First-principles data

Q: What does r²SCAN+rVV10 with HSE06 band edges give for RuO2(110)/K2PdCl6(100) (remark: this method failed a lab check: a barrier's change between two metals on one substrate)?
A: The ΦBn is 0.37 eV and the ΦBp is 1.77 eV.

Task: estimate the r²SCAN with HSE06 band edges result for the 3C-SiC(001)/ErSb interface (remark: this method failed its lab check; 4f levels left out).
Answer: ΦBn 0.63 eV and ΦBp 1.59 eV

Q: What does r2SCAN meta-GGA give for Ga impurity on the In site at the Au(001)/InP(001) interface (at a coverage of 1.43 × 10¹⁴ atoms cm⁻²) (remark: an idealized interface; this method failed its lab check on Si and Ge)?
A: The n-type Schottky barrier height is 0.34 eV and the Schottky barrier height for holes is 0.69 eV.

Task: estimate the r²SCAN with HSE06 band edges result for the InGaAs2(110)/TaGe2 interface (remark: this method failed a lab check: a barrier's change between two contacts on one III–V crystal; this method failed a lab check: a barrier's change between two nitrides or other such compounds on Si or Ge).
Answer: ΦBn -0.13 eV and ΦBp 0.65 eV

Task: estimate the r²SCAN+rVV10 with HSE06 band edges result for the SiC(110) (zinc blende type)–Al3Sc(111) interface.
Answer: ΦBn 0.52 eV

Task: estimate the r²SCAN+rVV10 with HSE06 band edges result for Pm-3m YB6(110) on P42/nmc HfO2(100) (remark: this method failed a lab check: a barrier's change between two metals on one substrate).
Answer: ΦBn 2.31 eV and ΦBp 3.99 eV

Task: estimate the r²SCAN+rVV10 with HSE06 band edges result for monolayer arsenene on NiTe2 (remark: this method failed a lab check: a barrier's change between two contacts, against spectra).
Answer: ΦBn 0.882 eV and ΦBp 1.223 eV

Task: estimate the r²SCAN with HSE06 band edges result for RuO2 on Ga2AsP(110) (remark: this method failed a lab check: a barrier's change between two contacts on one III–V crystal; this method failed a lab check: a barrier's change between two nitrides or other such compounds on Si or Ge).
Answer: ΦBn 0.59 eV and ΦBp 1.22 eV

Task: estimate the r²SCAN+rVV10 with HSE06 band edges result for Fm-3m DyH2(111) on R-3m RbYS2(10-14) (remark: this method failed a lab check: a barrier's change between two metals on one substrate; 4f levels left out).
Answer: ΦBn 0.22 eV and ΦBp 3.01 eV

Task: estimate the HSE06 hybrid DFT result for interstitial O at the WSi2(110)/Si(111) interface (at a coverage of 1.95 × 10¹⁴ atoms cm⁻²) (remark: another sort of site lies lower; an idealized interface; the same calculation in r2SCAN failed its lab check).
Answer: n-type Schottky barrier height 0.18 eV and Schottky barrier height for holes 0.98 eV

Q: What does r²SCAN with hybrid band edges give for amorphous Ta0.8Y0.2O2.3 on 4H-SiC (remark: a learned potential made the glass; this method failed a lab check: barrier for electrons)?
A: The conduction-edge offset (Ta0.8Y0.2O2.3 minus 4H-SiC) is 0.259 eV.

Task: estimate the r²SCAN with HSE06 band edges result for the BeTe(001)/PtSi interface (remark: this method failed a lab check: a barrier's change between two contacts on one III–V crystal; this method failed a lab check: a barrier's change between two nitrides or other such compounds on Si or Ge).
Answer: ΦBn 2.01 eV and ΦBp 0.40 eV

Task: estimate the r²SCAN+rVV10 with HSE06 band edges result for Zr2Se(100)/La2Hf2O7(110) (remark: this method failed a lab check: a barrier's change between two metals on one substrate).
Answer: ΦBn 1.91 eV and ΦBp 4.00 eV

Q: What does r²SCAN+rVV10 with HSE06 band edges give for P63/mmc Zr(0001) on Pnma CaSc2O4(100) (remark: this method failed a lab check: a barrier's change between two metals on one substrate)?
A: The ΦBn is 1.29 eV and the ΦBp is 3.91 eV.

Task: estimate the r²SCAN+rVV10 with HSE06 band edges result for Zr3Si(100)/Sr2ZnN2(001) (remark: this method failed a lab check: a barrier's change between two metals on one substrate).
Answer: ΦBn 0.25 eV and ΦBp 1.37 eV

Task: estimate the r²SCAN+rVV10 with HSE06 band edges result for I41/amd WB(112) on I4/mmm Sr2TiO4(001) (remark: this method failed a lab check: a barrier's change between two metals on one substrate).
Answer: ΦBn 0.25 eV and ΦBp 3.28 eV

Task: estimate the r²SCAN with HSE06 band edges result for the 6H-SiC(000-1)/Ru2B3 interface (remark: this method failed its lab check).
Answer: ΦBn 0.85 eV and ΦBp 2.06 eV

Q: What does r²SCAN with HSE06 band edges give for the Ge(110)/CuSe2 interface (remark: this method failed its lab check)?
A: The ΦBn is 0.51 eV and the ΦBp is 0.14 eV.

Task: estimate the r²SCAN+rVV10 with HSE06 band edges result for YGe(010)/GeSe(100) (remark: this method failed a lab check: a barrier's change between two metals on one substrate).
Answer: ΦBn 0.44 eV and ΦBp 0.89 eV

Task: estimate the r²SCAN+rVV10 with HSE06 band edges result for Lu(10-10)/SrGa4O7(110) (remark: this method failed a lab check: a barrier's change between two metals on one substrate).
Answer: ΦBn 0.08 eV and ΦBp 4.29 eV

Task: estimate the r²SCAN+rVV10 with HSE06 band edges result for Nb3Pt(110)/CdTe(110) (remark: this method failed a lab check: a barrier's change between two metals on one substrate).
Answer: ΦBn 0.18 eV and ΦBp 1.11 eV

Task: estimate the r²SCAN+rVV10 with HSE06 band edges result for PrH2(111)/ScAl3N4(010) [wurtzite (11-20)] (remark: this method failed a lab check: a barrier's change between two metals on one substrate; 4f levels left out).
Answer: ΦBn 1.99 eV and ΦBp 3.05 eV

Q: What does r²SCAN with HSE06 band edges give for the InGaP2(001)/ZrOs interface (remark: this method failed its lab check)?
A: The ΦBn is 0.73 eV and the ΦBp is 1.00 eV.

Q: What does r²SCAN with HSE06 band edges give for the AlAs(110)/Sc2Pt interface (remark: this method failed its lab check)?
A: The ΦBn is 0.51 eV and the ΦBp is 1.49 eV.